According to PBEsol, hexagonal molybdenum phosphide [P-6m2] (remark: not checked against measurements) has a squared Drude plasma energy (along a) of 27.7 eV² and a squared Drude plasma energy (along c) of 37.5 eV².